{"formula": "triclinic LiC₅H₃O₂N₄·2H₂O", "sg": "P1", "xc": "HSE06", "calculated VBM–CBM gap [eV]": 4.29}
{"formula": "orthorhombic magnesium copper arsenide (MgCuAs₂)", "sg": "Fmmm", "xc": "r2SCAN", "ratio of absorption cross-section to particle volume for a small sphere suspended in water at wavelengths of 400 to 700 nm [μm²/μm³]": 17, "ratio of absorption cross-section to particle volume for a small sphere suspended in water at wavelengths of 700 to 1350 nm [μm²/μm³]": 8.3}
{"formula": "tetragonal cerium rhodium germanide (CeRh₂Ge₂)", "sg": "I4/mmm", "xc": "r2SCAN", "per-atom electron population of the occupied Ce(5d) states": 2.1, "occupied Ce 5d band center relative to the Fermi level [eV]": -2.90, "per-atom electron population of the occupied Ce(4f) states": 1.1, "occupied Ce 4f band center relative to the Fermi level [eV]": -0.53, "per-atom electron population of the occupied Rh(4d) states": 8.3, "occupied Rh 4d band center relative to the Fermi level [eV]": -3.15}
{"formula": "tetragonal SrCdGeCl₆", "sg": "P4₂nm", "xc": "r2SCAN+rVV10 shifted to the HSE06 gap", "direct absorption onset at α = 1 μm⁻¹ [eV]": 4.12, "calculated absorption onset relative to the band gap [eV]": 0.01, "direct absorption onset at α = 10 μm⁻¹ [eV]": 4.14, "direct optical absorption coefficient α at λ = 589 nm [per μm]": 0.00, "η_max of an ideal 0.5 μm thick solar cell (direct transitions only) [%]": 0.0}
{"formula": "orthorhombic Mg₅TiO₄(BO₃)₂", "sg": "Pmc2₁", "xc": "r2SCAN", "zz component of the Ti electric-field-gradient tensor in its principal axis system [×10²¹ V/m²]": -4.27, "quadrupole asymmetry parameter for titanium": 0.58, "magnitude of CQ(Ti) [MHz]": 25.5, "position of the highest-frequency peak in the titanium NQR spectrum [MHz]": 5.27}
{"formula": "monoclinic nickel platinum antimonide (NiPtSb₄)", "sg": "P2/m", "xc": "r2SCAN", "mean Ni Bader volume [Å3]": 14.3, "mean Pt Bader volume [Å3]": 22.8, "mean Sb Bader volume [Å3]": 24.5}
{"formula": "tetragonal Ba₂TeF₂", "sg": "I4/mmm", "xc": "r2SCAN+rVV10", "per-atom electron population of the occupied Ba(5p) states": 6.0, "mean energy of the filled barium 5p states measured from the valence band edge [eV]": -12.51, "per-atom electron population of the occupied Te(5s) states": 1.9, "mean energy of the filled tellurium 5s states measured from the valence band edge [eV]": -9.31, "per-atom electron population of the occupied Te(5p) states": 5.4, "mean energy of the filled tellurium 5p states measured from the valence band edge [eV]": -0.98}
{"formula": "K4CuAuSb2", "sg": "C2/m", "xc": "r2SCAN+rVV10", "conduction-band density-of-states effective mass [m_0]": 0.49, "conduction-band effective DOS at 300 K [cm⁻³]": 8.6e+18, "splitting between the lowest and second-lowest conduction bands [eV]": 0.33, "hole effective mass mp* [m_0]": 1.8, "mh* (DOS) [m_0]": 1.7, "effective DOS Nv (T = 300 K) [cm⁻³]": 5.4e+19}
{"formula": "monoclinic cesium cerium bismuth selenide (Cs₃CeBi₂Se₆)", "sg": "C2/m", "xc": "r2SCAN+rVV10", "conduction-band density-of-states effective mass [m_0]": 1.0, "conduction-band effective DOS at 300 K [cm⁻³]": 2.6e+19, "separation between the lowest conduction band and the next one of the same spin [eV]": 0.16, "separation between the spin-up and spin-down conduction band minima [eV]": 0.00, "mh* (DOS) [m_0]": 20, "effective DOS Nv (T = 300 K) [cm⁻³]": 2.2e+21}
{"formula": "La6In5Ge", "sg": "Cmmm", "xc": "r2SCAN", "ΔHf [eV per atom]": -0.65}
{"formula": "ThOs2Ge2", "sg": "I4/mmm", "xc": "r2SCAN", "mean Th Bader volume [Å3]": 21.3, "mean Os Bader volume [Å3]": 20.1, "mean Ge Bader volume [Å3]": 15.2}
{"formula": "tetragonal AgMgPO₄", "sg": "I4̄", "xc": "r2SCAN shifted to the HSE06 gap", "refractive index in the long-wavelength limit": 1.61, "high-frequency relative permittivity": 2.58, "refractive index n (λ = 589 nm)": 1.62, "Δn(λ → ∞)": 0.002, "birefringence at 589 nm": 0.002, "Abbe number (νd)": 59}
{"formula": "rhombohedral rubidium potassium manganese bromide (Rb₃K₃MnBr₈)", "sg": "R3̄m", "xc": "r2SCAN+U+rVV10", "ΔHf [eV per atom]": -1.82}
{"formula": "trigonal thorium tin chloride (ThSnCl₆)", "sg": "P3̄1c", "xc": "r2SCAN+rVV10", "zz component of the Th electric-field-gradient tensor in its principal axis system [×10²¹ V/m²]": -2.68, "quadrupole asymmetry parameter for thorium": 0.00, "magnitude of CQ(Th) [MHz]": 201, "position of the highest-frequency peak in the thorium NQR spectrum [MHz]": 60.4, "zz component of the Sn electric-field-gradient tensor in its principal axis system [×10²¹ V/m²]": -0.39, "quadrupole asymmetry parameter for tin": 0.00}
{"formula": "monoclinic BaMn₂FeSi₂O₉", "sg": "C2", "xc": "r2SCAN+U", "conduction-band effective mass along c [m_0]": 2.8, "electron effective mass along [010] [m_0]": 3.2}
{"formula": "orthorhombic LaMg₄Ag₂ intermetallic", "sg": "Cmmm", "xc": "r2SCAN", "per-atom electron population of the occupied La(5d) states": 2.4, "occupied La 5d band center relative to the Fermi level [eV]": -1.63, "per-atom electron population of the occupied La(4f) states": 0.1, "occupied La 4f band center relative to the Fermi level [eV]": -1.33, "per-atom electron population of the occupied Ag(4d) states": 9.8, "occupied Ag 4d band center relative to the Fermi level [eV]": -5.24}
{"formula": "monoclinic rubidium indium selenide (RbInSe₂)", "sg": "C2/c", "xc": "r2SCAN+rVV10", "mean energy of the filled selenium 4p states measured from the valence band edge [eV]": -1.34}
{"formula": "tetragonal BaAg₂Ga₂ intermetallic", "sg": "P4/nmm", "xc": "r2SCAN", "elastic tensor component C11 [GPa]": 90.3, "elastic tensor component C12 [GPa]": 24.2, "elastic tensor component C13 [GPa]": 50.0, "elastic tensor component C33 [GPa]": 62.4, "elastic tensor component C44 [GPa]": 17.6, "elastic tensor component C66 [GPa]": 3.5}
{"formula": "rhombohedral thallium thorium uranium oxide (Tl₂ThU₃O₁₂)", "sg": "R3̄m", "xc": "r2SCAN", "cell volume per atom [A^3/atom]": 20.7}
{"formula": "orthorhombic AgZnAl₆ intermetallic", "sg": "Amm2", "xc": "r2SCAN", "DOS(EF) [per eV per atom]": 0.36}
{"formula": "orthorhombic Mn₂TeSe₂", "sg": "Immm", "xc": "r2SCAN", "imaginary part of the interband dielectric function at 3 eV": 5.3, "imaginary part of the interband dielectric function at 5 eV": 4.8}
{"formula": "orthorhombic TaV₃Mo₈ intermetallic", "sg": "Cmmm", "xc": "r2SCAN", "wavelength at the reflectance minimum [nm]": 390, "R at the reflectance dip [%]": 56}
{"formula": "tetragonal cesium strontium calcium antimonide (Cs₂SrCaSb₂)", "sg": "P4̄m2", "xc": "r2SCAN+rVV10 shifted to the HSE06 gap", "n⊥c (λ = 589 nm)": 2.87, "refractive index nc at 589 nm": 2.94}
{"formula": "hexagonal Sc₃Zr₂Bi₃ intermetallic", "sg": "P6₃/mcm", "xc": "r2SCAN", "orbital-resolved DOS at EF for Sc 3d (eV⁻¹ per Sc atom)": 0.52, "orbital-resolved DOS at EF for Zr 4d (eV⁻¹ per Zr atom)": 0.78, "orbital-resolved DOS at EF for Bi 6s (eV⁻¹ per Bi atom)": 0.007, "orbital-resolved DOS at EF for Bi 6p (eV⁻¹ per Bi atom)": 0.073}